Simulation summary

Q: What does DFT (PBE) give for a neutral lead-on-niobium antisite in A15 Nb3Pb (32-atom simulation cell)?
A: The N(E) within ~0.4 eV of EF is 0.836 states/eV per atom.